Computed values

According to WC, a (11-20) slab of Zr (roughly 8 Å in thickness, outermost Zr sites occupied by Sc) has a work function of 2.19 eV. According to HSE06 hybrid DFT, a nanosheet of GaTe has a calculated widest gap near the Fermi level of 2.234 eV and a calculated gap between filled and empty levels of 2.234 eV. At the r2SCAN meta-GGA level, the point defect V_N (q = 0) (site 3 of 4) in Ge3N4 (P31c) (28-atom simulation cell) shows a mean outward shift of the defect site's first shell of neighbours of -0.097 Å and a largest shift of a host atom of 0.200 Å. According to DFT-LDA, NiAgCu2 (P3m1) has a density of states within about 0.4 eV of the Fermi level of 0.691 states/eV per atom.